Sc3Ti2N4 [P-3m1], wavelength: 500, thickness: 10 | r²SCAN | ΔR between polarizations at 500 nm 31 points